Compound	Space group	Functional	Result
Mg15Zr	No. 187	r2SCAN	Bader volume averaged over Mg sites 18.4 Å^3; Bader volume averaged over Zr sites 84.9 Å^3
Eu3Re2O10	No. 12	r2SCAN	Eu-site μ_spin magnitude (incl. SOC) 6.18 μB; total spin mag. moment incl. SO coupling 18.93 μB per formula unit
C8H4BrN2OTl	No. 14	r²SCAN+rVV10	ΔE_f 0.07 eV atom⁻¹
Hf3Ir5	Cmmm	r2SCAN	minimum hafnium–iridium bond distance d_min 2.68 Å
SrLa3Ru	No. 65	r2SCAN	CIE 1976 lightness 78; color coordinate a* -1; CIELAB b* (+ yellow, − blue) 2; CIELAB chroma 2
LiGdYbS3	No. 12	r2SCAN	magnitude of C_Q(Gd) 41.1 MHz; highest NQR transition frequency for Gd 22.2 MHz
Ra2ZnBi2	No. 72	r²SCAN+rVV10	c-axis electron effective mass 0.40 m_0; electron mass parallel to the a-axis 0.75 m_0; electron effective mass along [010] 0.94 m_0
La2Cu3Ga	No. 25	r2SCAN	DOS at E_F 0.58 per eV per atom